DFT results

amorphous mixed oxide of indium, gallium and zinc in the atomic proportions 1:2:1, In atom (neighbours O at 2.13, 2.14, 2.14, 2.15, 2.21 and 2.45 Å; nearest metal Zn at 3.02 Å; 3.59 Å from the defect) at an O vacancy (charge +1; the missing O was bonded to 3 Ga; nearest metals Ga at 1.8 Å, Ga at 1.9 Å, Ga at 2.2 Å, Zn at 2.8 Å and Ga at 3.5 Å)
functional: HSE06 on r²SCAN geometries
remark: a learned potential made the glass; this form is never the stable one in HSE06
spin-up minus spin-down s-electron count in the atomic PAW sphere: 0.002 electrons
p-orbital spin population in the atom's PAW sphere: 0.002 electrons
d component of the site-projected spin magnetisation (PAW sphere): 0.001 electrons